DFT results

Calculations on an R-stacked MoSe₂(top)/WSe₂(bottom) bilayer in the AbA CaC registry (stacking notation starts at the bottom, capitals mark anions, common in-plane lattice imposed on the layers) with HSE06-D3(BJ) on r2SCAN+rVV10 geometries (remark: not checked against measurements; sensitive to the layer spacing, which this method didn't relax) yield a ΔE relative to AbA BcB stacking of 1.62 meV per unit cell.

Calculations on the gas-phase dissociative ionization e⁻ + AsH2(OMe) → AsH2 + OCH3⁺ (rearranged) + 2 e⁻ with r2SCAN-D4//ωB97X-D3(BJ) (remark: not checked against measurements) yield a thermochemical threshold E_th(0 K) of 10.03 eV.

Calculations on an Asᵢ center in orthorhombic Ta₃N₅ with HSE06 (remark: a lower state may be missing; a further charge may be stable; this method missed its lab check) yield a q_max (stable charge states) of 3 e and a lower end of the stable charge-state range of -1 e.

Calculations on the Ru_2 cluster on NH₂/H-terminated Si(100)-(2×1) (one NH₂ and one H per dimer, all NH₂ on the same side of the dimer row) (best structure found, including reacted configurations) with HSE06+D3(BJ)//r2SCAN+rVV10 (remark: the same calculation in r2SCAN+rVV10 missed its lab check; may include a change of the surface itself; an atom lies within the surface; it reacts with the surface, and a lower structure may well be missing; the program warned about an electronic state) yield an island binding energy per atom with respect to well-separated adatoms (> 0 if bound) of 0.15 eV.